Calculated properties

compound  symmetry  theory  result
orthorhombic MgCoGa2  No. 62  GGA-PBE  crystallographic density D_x 5.92 g/cm3; energy above the lowest-energy combination of other phases -51 meV atom⁻¹; E_coh 3.22 eV atom⁻¹; total density of states (TDOS) at E_F 0.19 per eV per atom
trigonal BaH2B2O3  No. 157  GGA-PBE  crystallographic density D_x 4.24 g/cm3; energy above the lowest-energy combination of other phases 17 meV atom⁻¹; E_coh 5.43 eV atom⁻¹
TiNi9Si2  P4/mmm  r²SCAN  crystallographic density D_x 8.16 g/cm3; energy above the lowest-energy combination of other phases 6 meV atom⁻¹; E_coh 5.10 eV atom⁻¹; total density of states (TDOS) at E_F 0.40 per eV per atom
tetragonal ZrTiAsH  No. 129  r²SCAN  crystallographic density D_x 6.36 g/cm3; energy above the lowest-energy combination of other phases 124 meV atom⁻¹; total density of states (TDOS) at E_F 0.55 per eV per atom
V3Fe9Al2Si2  P4mm  GGA-PBE  crystallographic density D_x 7.04 g/cm3; energy above the lowest-energy combination of other phases 4 meV atom⁻¹; E_coh 5.19 eV atom⁻¹; total density of states (TDOS) at E_F 0.26 per eV per atom
rhombohedral Mn2Rh5CuSb2  No. 160  r²SCAN  crystallographic density D_x 10.41 g/cm3; E_coh 4.68 eV atom⁻¹; total density of states (TDOS) at E_F 0.39 per eV per atom
tetragonal BaBiO2Cl  No. 115  r2SCAN+rVV10  crystallographic density D_x 6.33 g/cm3; energy above the lowest-energy combination of other phases 25 meV atom⁻¹; E_coh 4.64 eV atom⁻¹
MnFeVO6  P21  r2SCAN+U  crystallographic density D_x 4.85 g/cm3; energy above the lowest-energy combination of other phases 59 meV atom⁻¹